r2SCAN+rVV10 run on Cs2 Na1 P2 Sc1 (#72), T/K = 300 finished: percentage ratio of third-order to harmonic forces under classical thermal sampling = 21, percentage of the inverse lifetime of heat-carrying phonons due to four-phonon collisions = 13, percentage of κ_lat carried by phonon coherences = 6